Formula, Symmetry, System, observed, Functional, Remark, Ionisation energy [eV]
HfZrO4, I41/a, "(110) surface, 7.1 Å film", -, PBE, -, 5.64
CrPS₄, "C2/m, monoclinic", "nanosheet, 1L nanosheet", -, LDA, -, 5.77
berndtite (S₂Sn), "P3̄m1, trigonal", "nanosheet, 4-layer slab", "S2Sn (P-3m1): ionisation energy = 6.44 eV (single crystal, 300 K, slight surface contamination, possible band bending, XPS)", r²SCAN+D3(BJ), -, 7.02
PdPtS₂, -, "(100) slab, t_film ≈ 9 Å, surface ∥ parent {101}_tet", -, HSE06@PBE, -, 6.22
B3 AlP, -, "(110) slab, 9.7 Å thick film", -, PBEsol+D3, -, 5.60
MgO, Fm-3m, "(001) surface, 17.0 Å film", MgO (Fm-3m): ionisation energy = 6.7 eV (MIES), PBEsol+D3(BJ), -, 5.38
PbTe, -, "(010) slab, approximately 8 Å thick, with S on the outermost Te sites", -, WC, -, 4.79
O₅Ta₂, "Pmmn, orthorhombic", "(010) slab, 13.1 Å thick film", -, r²SCAN, -, 5.91
ordered Mg₀.₂₅Cd₀.₇₅S₀.₂₅Se₀.₇₅, "R3m, rhombohedral", "(112̄0) slab, 4.2 Å thick film", -, PBEsol, -, 5.96
ordered Cd₀.₅Zn₀.₅Te, "P3m1, trigonal", "(112̄0) slab, 4.4 Å thick film", -, HSE06, -, 6.09
ordered Sn₀.₅Si₀.₅O₂, "Cmmm, orthorhombic", "(010) slab, 6.4 Å thick film", -, LAK, -, 7.91
BiGeSbTe₄, "R3m, rhombohedral", "nanosheet, 1L nanosheet", -, rev-vdW-DF2, -, 5.26
HfO₃Pb, "Pnma, orthorhombic", "(001) slab, 8.7 Å thick film", -, PBEsol, -, 5.41
P, -, "Sb substituting for P in a sheet, under +0.8% of biaxial strain in its plane, 3.12% Sb", -, HSE06, doubtful, 5.37
KAlTi2O6, Amm2, "(110) surface, 6.4 Å film", -, PBEsol, -, 3.93
zinc-blende CdS, F-43m, "(110) surface, 12.6 Å film", "CdS (phase not stated): ionisation energy = 6.7 eV (single crystal, (110) face, 1x1 surface)", vdW-DF-cx, -, 6.05
MgC2, I4/mmm, "(001) surface, 14.1 Å film", -, LDA, -, 6.99
ordered Ga₀.₅Al₀.₅P₀.₅Sb₀.₅, -, "(112̄0) slab, with a thickness of about 8 Å, orientation given in the ordered crystal's own axes", -, PBE, -, 5.06
GeSb₂SeTe₃, -, nanosheet, -, LDA, doubtful, 5.27
4H-SiC, P63mc, "(10-10) surface, 8.0 Å film, hydrogen-capped", -, HSE06, -, 5.67
HgZnTe2, R3m, "(11-20) surface, 8.9 Å film", -, HSE06, -, 5.52
HfWO4, Pmn21, "(100) surface, 6.1 Å film", -, r²SCAN, -, 3.66
Ga2AlAs3, P3m1, "(11-20) surface, 6.1 Å film", -, SCAN, -, 5.36
InGaSe2, R3m, "sheet, 4 layers", -, PBEsol+D3, doubtful, 4.74
BiSb₃Se₆, -, "neutral Bi-on-Sb antisite (site 1 of 3) in a sheet, 20-atom supercell", -, LDA, -, 5.56
wurtzite BP, -, "(101̄0) slab, 8.3 Å thick film", -, LDA, -, 5.34
ordered AlP₀.₅As₀.₅, "P3m1, trigonal", "(112̄0) slab, 7.9 Å thick film", -, PBE, -, 5.80
2H-Si₀.₅Ge₀.₅, -, "(101̄0) slab, 13.5 Å layer with hydrogen surface passivation", -, PBEsol, -, 4.31
AlC₂V, "P6₃mc, hexagonal", "(101̄0) slab, 5.7 Å thick film", -, PBEsol, -, 5.22
monoclinic ZrO2, P21/c, "(001) surface, 10.6 Å film", -, PBEsol, -, 7.17
ordered AlP₀.₂As₀.₈, "R3m, rhombohedral", "(112̄0) slab, 4.0 Å thick film", -, MS2, -, 6.00
Cu₂GeSe₃, "Cc, monoclinic", "(010) slab, 11.9 Å thick film", -, PBE, -, 4.78